Computed values

gold nickel antimonide (AuNiSb) in F-43m, Ag-for-Au substitution, 1-in-8 replacement; rev-vdW-DF2; density of states within about 0.4 eV of the Fermi level: 0.561 states/eV per atom